Task: estimate the PBE+U result for orthorhombic Ca4Co6MoO16 (space group Fmm2, #42).
Answer: V/N 16.3 Å³ per atom

Q: What does PBEsol give for orthorhombic RuCoIrSi6 (space group Imm2, #44)?
A: The V/N is 14.1 Å³ per atom.